Within r2SCANh, Zn₃Hg₅Se₄Te₄ in P1, triclinic (remark: doubtful: it includes the strain energy of another functional's geometry) is found to have a mixing enthalpy with respect to I-42m Hg₂SeTe and I-42m Zn₂SeTe of 14.88 meV/atom.